DFT results

Crystal, Space group, Case, Method, Remark, Result
underdense amorphous InGaZnO4 of density 5.53 g/cm³, -, "Zn atom (bonded to 4 O; 3.31 Å from the defect) at an O vacancy holding one H (charge +1; as H on metal; the missing O was bonded to 3 In and 1 Ga; nearest metals Ga at 1.9 Å, In at 2.2 Å, In at 2.4 Å, In at 2.6 Å and Zn at 3.3 Å)", r2SCAN meta-GGA, such values missed their lab check; a learned potential made the glass; includes a lasting rearrangement of the glass, ⁶⁷Zn quadrupole coupling constant (C_Q) -26.0 MHz; EFG asymmetry parameter η 0.82
bare monoclinic-phase HfO2 (-111) substrate, -, "surface O atom (bonded to 2 Hf, and to Si of the adsorbate; level with the adsorbate-free surface's top heavy atom) beside the adsorbed product of the step SiMe3Cl → SiMe3* + Cl*, 0.76 nm⁻² coverage", PBEsol ΔSCF on r2SCAN+rVV10 geometries, "its lab check passed, but had no case like this; the product may have lower forms", O 1s XPS peak position on a binding-energy scale zeroed at the adsorbate-free surface's vacuum level and calibrated with one measured line 536.16 eV; ΔBE(O 1s) vs. the substrate peak 0.51 eV
α-cristobalite SiO2(101) surface with 4.9 single silanol groups per nm², -, "band of the O-H stretch of OH bonded to Hf (the highest in wavenumber of 3 such; one mode per cell) at the reacting site before the step Hf-O-H* + ZrCl4 → Hf-O-ZrCl3* + HCl (earlier: HfCl4 binds at O-H and loses Cl as HCl, then H2O replaces the grafted group's Cl with OH, releasing HCl (three times)), cell area 1.6 nm²", DFT (PBEsol), such values missed their lab check in r2SCAN+rVV10, harmonic frequency 3828 cm^-1
"bare Si(100), with buckled dimers (p(2×2))", -, "N atom (bonded to 2 C, and to Si of the surface) of intact adsorbed pyridine, coverage 0.85 per nm²", HSE06 ΔSCF on r2SCAN+rVV10 geometries, "less sure, as electrons probably drifted into a level that the hole pulls down", N 1s XPS peak position on a binding-energy scale zeroed at the adsorbate-free surface's vacuum level and calibrated with one measured line 405.58 eV
Mo (molybdenum), Im-3m, "vacancy-mediated Li diffusion, on the Mo sublattice, in a pair with one Mo vacancy", RPBE on r2SCAN geometries, not checked against measurements, "migration barrier in all three dimensions 1.19 eV; highest transition-state energy among the impurity hops, referenced to the ground-state impurity–vacancy complex 0.46 eV; impurity–vacancy binding energy (positive if attractive) 0.01 eV"
gas-phase reaction GaHI2 → GaHI + I, -, -, ωB97M(2)//PBE0-D3(BJ), not checked against measurements, bond dissociation energy at 298 K (as an enthalpy) 297.2 kJ/mol
amorphous In-Ga-Zn oxide (In:Ga:Zn = 1:1:2), -, "O atom (bonded to 2 In and 2 Zn; 3.16 Å from the defect) at interstitial H (charge -1; as H on metal; nearest metals Zn at 1.7 Å, Zn at 1.9 Å, In at 2.2 Å, Zn at 2.7 Å and Ga at 3.5 Å)", r2SCAN meta-GGA, such values missed their lab check; a learned potential made the glass; usually not the lowest form at this charge, ¹⁷O quadrupolar coupling constant C_Q 1.94 MHz; EFG asymmetry parameter η 0.34
Mg-substituted wurtzite ZnO (50% cation-site substitution), -, "(0001) epitaxial film, biaxial strain of -1%, alloy modelled by one Zn24Mg24O48 SQS, spatially uniform P reversal passing through hexagonal BN-like layers", r2SCAN meta-GGA, -, "c-axis spontaneous polarization, half the polarization change on switching 85.0 μC/cm2"
Ru(0001) with 1.0 F per nm² on its terrace, -, "etch step *RuF + *F → RuF2(g) (the Ru is an adatom, and takes F from the terrace), 1.01 nm² cell", RPBE//r2SCAN+rVV10, not checked against measurements, "energy of reaction to the adsorbed products, desorption energy not included 0.34 eV"
"free-standing ZrO2 slab (parent phase: polar orthorhombic Pca21, orientation: (001), cation layers: 6)", -, "polar axis ∥ c, 1 (O → 2 Cl)/27 Å² on each face, +/− faces defined by as-cut P", r2SCAN+rVV10, "not checked against measurements; the film left that phase as it relaxed, and what it became depends on the search", "excess energy normalised to surface area, averaged over both sides, taking the crystal and free HCl and H2O at 0 K as zero 1.092 J/m^2; total energy referenced to the monoclinic (P21/c) bulk crystal and isolated HCl and H2O at T = 0 K 337.9 meV per cation; E_vac(P+ face) − E_vac(P− face) -0.01 eV"
bare copper(111), -, "reaction H2 → H* + H*, 0.88 nm² supercell", optB88-vdW//r2SCAN+rVV10, not checked against measurements, "ΔEr for forming the adsorbed products from the non-interacting reactants, with the surface annealed -0.28 eV"
clean α-Al2O3(0001), -, "C atom (bonded to H and 2 C; one of 5 alike) of intact adsorbed aniline, 0.73 nm⁻² coverage", r2SCAN ΔSCF on r2SCAN+rVV10 geometries, not checked against measurements, "core-level C 1s binding-energy shift (relative to C bonded to H and 2 C in gaseous aniline, 1.39 and 1.39 Å from its heavy neighbours) 1.03 eV; initial-state part of the C 1s shift (relative to C bonded to H and 2 C in gaseous aniline, 1.39 and 1.39 Å from its heavy neighbours) 1.83 eV; final-state (screening) part of the C 1s shift (relative to C bonded to H and 2 C in gaseous aniline, 1.39 and 1.39 Å from its heavy neighbours) -0.80 eV"